Simulation summary

Q: What does ωB97X-D3(BJ) give for gaseous Fe(OAc)2⁺ (sextet, cation of: bis(acetato)iron)?
A: The ZPE correction is 2.810 eV.

Q: What does DFT-r2SCAN give for a free-standing 0.47 nm thick (111) film of cubic metallic silver (space group Fm-3m) (2 ML, T = 300 K, I ∥ [1-21]) (remark: not checked against measurements)?
A: The ballistic-limit G/W (chemical potential shift Δμ = -0.2 eV) is 5.36 G₀/nm, the ballistic-limit G/W (chemical potential shift Δμ = -0.1 eV) is 5.59 G₀/nm, the ballistic-limit G/W (chemical potential shift Δμ = +0.1 eV) is 5.77 G₀/nm and the ballistic-limit G/W (chemical potential shift Δμ = +0.2 eV) is 5.69 G₀/nm.